Calculated properties

rhombohedral SbI3 | r2SCAN+rVV10 | electron effective mass for density of states calculations 3.8 m0 | effective conduction band density of states (300 K) 1.9e+20 cm^-3 | energy of the next conduction band above the lowest one 0.01 eV | effective mass of holes 2.2 m0 | valence-band density-of-states effective mass 5.5 m0 | 300 K effective density of valence-band states NV 3.3e+20 cm^-3
MnGe6Se8 [R-3] | r2SCAN+rVV10 | electron effective mass for density of states calculations 2.2 m0 | effective conduction band density of states (300 K) 8.1e+19 cm^-3 | separation between the lowest conduction band and the next one of the same spin 0.00 eV | energy distance to the bottom of the conduction band of opposite spin 0.95 eV | effective mass of holes 0.85 m0 | valence-band density-of-states effective mass 0.71 m0
LiPaO3 [Pnma] | r2SCAN | electron effective mass for density of states calculations 18 m0 | effective conduction band density of states (300 K) 2e+21 cm^-3 | energy of the next conduction band above the lowest one 0.00 eV | effective mass of holes 1.0 m0 | valence-band density-of-states effective mass 1.3 m0 | 300 K effective density of valence-band states NV 3.7e+19 cm^-3
AgHgF4 [I4/mcm] | r2SCAN | electron effective mass for density of states calculations 20 m0 | effective conduction band density of states (300 K) 2.3e+21 cm^-3 | separation between the lowest conduction band and the next one of the same spin 0.00 eV | effective mass of holes 23 m0 | valence-band density-of-states effective mass 22 m0 | 300 K effective density of valence-band states NV 2.6e+21 cm^-3
Ag6Br5Cl [P3m1] | r2SCAN+rVV10 | electron effective mass for density of states calculations 0.29 m0 | effective conduction band density of states (300 K) 4e+18 cm^-3 | energy of the next conduction band above the lowest one 0.57 eV | effective mass of holes 3.4 m0 | valence-band density-of-states effective mass 4.0 m0 | 300 K effective density of valence-band states NV 2e+20 cm^-3
Fr3H2Cl [P-3m1] | r2SCAN+rVV10 | electron effective mass for density of states calculations 0.44 m0 | effective conduction band density of states (300 K) 7.4e+18 cm^-3 | energy of the next conduction band above the lowest one 1.19 eV | effective mass of holes 1.7 m0 | valence-band density-of-states effective mass 3.3 m0 | 300 K effective density of valence-band states NV 1.5e+20 cm^-3
CrTaO4 [Cmmm] | r2SCAN+U | electron effective mass for density of states calculations 1.2 m0 | effective conduction band density of states (300 K) 3.2e+19 cm^-3 | separation between the lowest conduction band and the next one of the same spin 0.75 eV | effective mass of holes 3.0 m0 | valence-band density-of-states effective mass 3.2 m0 | 300 K effective density of valence-band states NV 1.5e+20 cm^-3
CmS2 [P2_1/c] | r2SCAN | electron effective mass for density of states calculations 0.48 m0 | effective conduction band density of states (300 K) 8.3e+18 cm^-3 | separation between the lowest conduction band and the next one of the same spin 0.80 eV | effective mass of holes 0.46 m0 | valence-band density-of-states effective mass 1.6 m0 | 300 K effective density of valence-band states NV 5.3e+19 cm^-3
KInGa2Br8 [P-3] | r2SCAN+rVV10 | electron effective mass for density of states calculations 0.45 m0 | effective conduction band density of states (300 K) 7.6e+18 cm^-3 | energy of the next conduction band above the lowest one 0.69 eV | effective mass of holes 1.7 m0 | valence-band density-of-states effective mass 3.8 m0 | 300 K effective density of valence-band states NV 1.9e+20 cm^-3
C28H10F10 [P-1] | r2SCAN+rVV10 | electron effective mass for density of states calculations 4.4 m0 | effective conduction band density of states (300 K) 2.3e+20 cm^-3 | energy of the next conduction band above the lowest one 0.30 eV | effective mass of holes 6.2 m0 | valence-band density-of-states effective mass 7.7 m0 | 300 K effective density of valence-band states NV 5.4e+20 cm^-3
C9H9FN2O [P-1] | r2SCAN+rVV10 | electron effective mass for density of states calculations 5.4 m0 | effective conduction band density of states (300 K) 3.2e+20 cm^-3 | energy of the next conduction band above the lowest one 0.26 eV | effective mass of holes 7.4 m0 | valence-band density-of-states effective mass 9.6 m0 | 300 K effective density of valence-band states NV 7.4e+20 cm^-3
Na4NiI6F [Cm] | r2SCAN+U+rVV10 | electron effective mass for density of states calculations 8.2 m0 | effective conduction band density of states (300 K) 5.9e+20 cm^-3 | separation between the lowest conduction band and the next one of the same spin 0.11 eV | effective mass of holes 8.3 m0 | valence-band density-of-states effective mass 6.5 m0 | 300 K effective density of valence-band states NV 4.2e+20 cm^-3
SrMg2ReN4 [Pmn2_1] | r2SCAN | electron effective mass for density of states calculations 6.1 m0 | effective conduction band density of states (300 K) 3.8e+20 cm^-3 | separation between the lowest conduction band and the next one of the same spin 0.00 eV | effective mass of holes 4.3 m0 | valence-band density-of-states effective mass 8.2 m0 | 300 K effective density of valence-band states NV 5.9e+20 cm^-3
ThCr2Si2-type TlCo2Se2 | r2SCAN | electron effective mass for density of states calculations 2.1 m0 | effective conduction band density of states (300 K) 7.8e+19 cm^-3 | separation between the lowest conduction band and the next one of the same spin 0.10 eV | effective mass of holes 1.3 m0 | valence-band density-of-states effective mass 2.0 m0 | 300 K effective density of valence-band states NV 6.9e+19 cm^-3
Sr2CeThAs4 [P2/m] | r2SCAN+rVV10 | electron effective mass for density of states calculations 14 m0 | effective conduction band density of states (300 K) 1.3e+21 cm^-3 | energy of the next conduction band above the lowest one 0.05 eV | effective mass of holes 0.86 m0 | valence-band density-of-states effective mass 1.3 m0 | 300 K effective density of valence-band states NV 3.7e+19 cm^-3
NaAgAs2O6 [C2/c] | r2SCAN | electron effective mass for density of states calculations 0.45 m0 | effective conduction band density of states (300 K) 7.6e+18 cm^-3 | energy of the next conduction band above the lowest one 1.59 eV | effective mass of holes 8.8 m0 | valence-band density-of-states effective mass 8.9 m0 | 300 K effective density of valence-band states NV 6.7e+20 cm^-3
C20H17NO2 [P1] | r2SCAN+rVV10 | electron effective mass for density of states calculations 5.7 m0 | effective conduction band density of states (300 K) 3.4e+20 cm^-3 | energy of the next conduction band above the lowest one 0.04 eV | effective mass of holes 7.6 m0 | valence-band density-of-states effective mass 6.4 m0 | 300 K effective density of valence-band states NV 4e+20 cm^-3
ThZrGe2O8 [I-4m2] | r2SCAN | electron effective mass for density of states calculations 0.53 m0 | effective conduction band density of states (300 K) 9.7e+18 cm^-3 | energy of the next conduction band above the lowest one 0.44 eV | effective mass of holes 1.1 m0 | valence-band density-of-states effective mass 6.4 m0 | 300 K effective density of valence-band states NV 4e+20 cm^-3
CsRbTl2Br8 [I-4] | r2SCAN+rVV10 | electron effective mass for density of states calculations 0.66 m0 | effective conduction band density of states (300 K) 1.4e+19 cm^-3 | energy of the next conduction band above the lowest one 0.51 eV | effective mass of holes 5.1 m0 | valence-band density-of-states effective mass 8.3 m0 | 300 K effective density of valence-band states NV 6e+20 cm^-3
Na4NdSm3Se8 [R-3m] | r2SCAN+rVV10 | electron effective mass for density of states calculations 1.1 m0 | effective conduction band density of states (300 K) 2.9e+19 cm^-3 | energy of the next conduction band above the lowest one 0.00 eV | effective mass of holes 1.0 m0 | valence-band density-of-states effective mass 2.3 m0 | 300 K effective density of valence-band states NV 9e+19 cm^-3
C4H6N2O [Fdd2] | r2SCAN+rVV10 | electron effective mass for density of states calculations 11 m0 | effective conduction band density of states (300 K) 8.9e+20 cm^-3 | energy of the next conduction band above the lowest one 0.00 eV | effective mass of holes 2.9 m0 | valence-band density-of-states effective mass 2.8 m0 | 300 K effective density of valence-band states NV 1.2e+20 cm^-3
RbTl2MgF5 [Immm] | r2SCAN | electron effective mass for density of states calculations 1.3 m0 | effective conduction band density of states (300 K) 3.8e+19 cm^-3 | energy of the next conduction band above the lowest one 0.07 eV | effective mass of holes 4.3 m0 | valence-band density-of-states effective mass 7.8 m0 | 300 K effective density of valence-band states NV 5.4e+20 cm^-3
RhSbS [Pca2_1] | r2SCAN | electron effective mass for density of states calculations 2.7 m0 | effective conduction band density of states (300 K) 1.1e+20 cm^-3 | energy of the next conduction band above the lowest one 0.00 eV | effective mass of holes 0.56 m0 | valence-band density-of-states effective mass 1.5 m0 | 300 K effective density of valence-band states NV 4.7e+19 cm^-3
Tl2SeS [Fmmm] | r2SCAN+rVV10 | electron effective mass for density of states calculations 0.43 m0 | effective conduction band density of states (300 K) 7.2e+18 cm^-3 | energy of the next conduction band above the lowest one 1.36 eV | effective mass of holes 0.47 m0 | valence-band density-of-states effective mass 0.55 m0 | 300 K effective density of valence-band states NV 1e+19 cm^-3